Simulation summary

HSE06 at r²SCAN's lattice gives N on O's site next to a vacancy of O in Cu2O (space group Pn-3m) (charge -1, Cs but nearly C3v symmetry, local vibrational mode: the 3rd highest of 3) (remark: its lab check passed, but had no case like this; the structure may be metastable in r2SCAN) a harmonic wavenumber of 703 cm-1.

HSE06 at r²SCAN's lattice gives an interstitial H atom paired with an O vacancy (Hᵢ–V_O) in tetragonal GeO₂ (charge +1, C2v symmetry, local vibrational mode: the 3rd highest of 3) (remark: the H fills the vacancy) a harmonic wavenumber of 929 cm-1.

r²SCAN+rVV10 predicts that the band of the O-H stretch of weakly hydrogen-bonded OH bonded to Si (one mode per cell) at the reacting site before the step O-HfCl3* + H2 → O-HfHCl2* + HCl (earlier: HfCl4 binds at O-H and loses Cl as HCl) on SiO₂(101) (α-cristobalite, 4.9 single silanols/nm²) (A_cell = 1.6 nm²) (remark: such values missed their lab check in r2SCAN+rVV10) has a harmonic wavenumber of 3776 cm-1 and a harmonic wavenumber with D in place of H of 2750 cm-1.

HSE gives N on S's site next to Nb on Mo's site in 2H-MoS2 (space group P63/mmc) (2H polytype, at the measured lattice, charge -1, Cs symmetry, local vibrational mode: the highest of 4) a harmonic wavenumber of 612 cm-1.